{"formula": "Y2Pt9Cu", "sg": "#123", "xc": "r2SCAN", "density of states at the Fermi level with spin-orbit coupling [per eV per atom]": 0.85, "cohesive energy including spin-orbit coupling [eV per atom]": 5.55}
{"formula": "Tl3LaAc2Te6", "sg": "#12", "xc": "r²SCAN+rVV10", "principal component of the electric field gradient at the lanthanum site [×10²¹ V/m²]": 0.67, "η of the EFG at La": 0.57, "modulus of the lanthanum nuclear quadrupole coupling e²Qq/h [MHz]": 3.32, "highest La NQR frequency [MHz]": 0.687, "principal component of the electric field gradient at the actinium site [×10²¹ V/m²]": 3.69, "η of the EFG at Ac": 0.13}
{"formula": "CaEu3Nb2O9", "sg": "P-3m1", "xc": "r2SCAN", "Nb atomic magnetic moment μ(Nb) [μB]": 0.04}
{"formula": "TiRhZn2", "sg": "#11", "xc": "r2SCAN", "Ti 3d partial density of states at the Fermi level per eV per Ti atom": 1.13, "Rh 4d partial density of states at the Fermi level per eV per Rh atom": 0.50, "Zn 3d partial density of states at the Fermi level per eV per Zn atom": 0.015}
{"formula": "C6H4CdN6O8Pb2", "sg": "#15", "xc": "HSE06", "calculated E_g [eV]": 5.09}
{"formula": "NaTb(SO4)2·H2O", "sg": "#152", "xc": "r2SCAN", "formation energy [eV per atom]": -2.02}
{"formula": "Sc2Al3", "sg": "Fdd2", "xc": "r2SCAN", "color coordinate L*": 77, "a* value": 3, "yellowness (b*)": 4, "CIELAB chroma C*": 5}
{"formula": "Sb4Se3S3", "sg": "#26", "xc": "r²SCAN+rVV10", "DOS-weighted average of E − E_VBM over occupied S 3p states [eV]": -2.69}
{"formula": "MnZr5N6", "sg": "#12", "xc": "r2SCAN", "formation energy [eV per atom]": -1.72}
{"formula": "Li4BaAg2", "sg": "#136", "xc": "r2SCAN", "atomic volume [Å3/atom]": 23.4}
{"formula": "TaNiPd6", "sg": "#139", "xc": "r2SCAN", "shortest Ni–Pd bond length [angstrom]": 2.66, "shortest Ta–Pd bond length [angstrom]": 2.66, "d_NN(Pd–Pd) [angstrom]": 2.75}
{"formula": "MnAu4Al", "sg": "C2/m", "xc": "r2SCAN", "Mn 3d electron count per atom (filled states)": 5.5, "occupied Mn 3d band centre relative to E_F [eV]": -3.44, "Au 5d electron count per atom (filled states)": 9.7, "occupied Au 5d band centre relative to E_F [eV]": -5.08, "Al 3p electron count per atom (filled states)": 2.5, "occupied Al 3p band centre relative to E_F [eV]": -4.71}